Computed values

At the r²SCAN level, monoclinic Cu$_{3}$Co$_{3}$Ta$_{2}$ (0 1 0) (space group Cm) (thickness t = 5.4 Å) shows a computed band gap of 0.00 eV.